DFT results

With DFT-PBEsol, we obtain for a (100)-oriented Pd2AuGa2 surface in P4/mbm (7.1 Å film) a surface energy of 1.45 J/m². With HSE03, we obtain for a (110)-oriented Ra2SrPtO6 surface in Fm-3m (9.1 Å film) (remark: doubtful: it includes the strain energy of another functional's geometry) a surface energy of 0.77 J/m².